Computed values

[r²SCAN molecular dynamics] HCl-treated α-cristobalite SiO2(101), 4.9 single silanols and 2.5 added HCl per nm², one impact of a neutral 25 eV Ar atom, incident along the normal, aimed at a point 0.1 Å from the highest Si atom, on a line that passes 1.16 Å from H 0.5 Å above the top and 0.81 Å from O 0.1 Å below the top, slab at 0 K, at the moment of the greatest force on the projectile (remark: one trajectory, not a mean): force on the bombarding species = 20.8 eV/Å, projectile distance to the closest oxygen atom = 1.73 Å, projectile depth below the topmost host atom (negative if above) = -1.08 Å
[r²SCAN molecular dynamics] aminated monoclinic HfO2(001), with 3.8 bridging NH2 and 3.8 bridging OH per nm², after adding 3.8 HF per nm², one impact of a neutral 50 eV Ar atom, incident along the normal, on a line that passes 0.12 Å from F 0.3 Å above the top and 1.94 Å from Hf 0.8 Å below the top, slab at 0 K, at the moment of the greatest force on the projectile (remark: one trajectory, not a mean): force on the bombarding species = 47.4 eV/Å, projectile distance to the closest fluorine atom = 1.32 Å, projectile depth below the topmost host atom (negative if above) = -1.32 Å
[r²SCAN molecular dynamics] monolayer graphene in vacuum, one impact of a neutral 25 eV Ne atom, incident along the normal, aimed at a point 0.1 Å from the highest C atom, on a line that passes 0.10 Å from C at the top and 1.36 Å from C at the top, slab at 0 K, at the moment of the greatest force on the projectile (remark: one trajectory, not a mean): force on the bombarding species = 37.0 eV/Å, projectile distance to the closest carbon atom = 1.18 Å, projectile depth below the topmost host atom (negative if above) = -0.91 Å, kinetic energy of the projectile = 4.39 eV